Calculated properties

ZrWTi2C4 (space group I-4m2); PBEsol; enthalpy of formation: -0.7 eV atom⁻¹
TaNbC₂ (space group P4/mmm, No. 123), 1/1 superlattice; PBEsol; Debye temperature derived from elastic moduli: 640.2 K
KF (space group Fm-3m, No. 225), pressure: 6 GPa; PBE0; calculated bandgap: 9.9 eV [experiment: KF (rocksalt, Fm-3m) at ambient pressure: band gap = 10.7 eV]
GaAl₂N₃ (space group I-4m2, No. 119); PET-OMAD-S (machine-learned potential); B0: 190 GPa
B₄PN₃ (space group P-43m, No. 215); LDA; electron effective mass: 0.35 mₑ
Mo₂AsP (space group P-6m2, No. 187); PBEsol; B0: 219 GPa
TaSiC₂ (space group P3m1, No. 156); r2SCAN; enthalpy of formation: 0.0 eV atom⁻¹
CdZnS2 (space group P-4m2), -2.4% biaxial strain in the (001) plane; HSE06@PBE; calculated Eg (direct): 2.506 eV
KAg₃Br₄ (space group Pm-3m, No. 221); LDA; electron effective mass: 0.19 mₑ
Ca₃MgO₄ (space group Pm-3m, No. 221); PBEsol; average volume per atom: 13 A^3/atom
BaSr₂Al₃Si₃H₃ (space group R3, No. 146); optB88-vdW (remark: doubtful: it includes the strain energy of another functional's geometry); alloy formation enthalpy from the P3m1 parent compounds SrAlSiH and BaAlSiH: 4.376 meV per atom
Ni₃Si (space group Pm-3m, No. 221), uniaxial strain ε = -0.8% along [111]; PBE; average volume per atom: 11 A^3/atom